First-principles data

With r²SCAN on PBEsol geometries, we obtain for Mg randomly substituted for W in W (Im-3m) (c = 6.0/100 per lattice site) an approximate relative contribution of tungsten to the PDOS at E_F of 99 % and an approximate relative contribution of magnesium to the PDOS at E_F of 1 %.
With r²SCAN on PBEsol geometries, we obtain for Al randomly substituted for Si in NiSi2 (Fm-3m) (9% of Si sites, equivalent to 5.8 per 100 total lattice sites) an approximate relative contribution of nickel to the PDOS at E_F of 67 %, an approximate relative contribution of silicon to the PDOS at E_F of 32 % and an approximate relative contribution of aluminum to the PDOS at E_F of 1 %.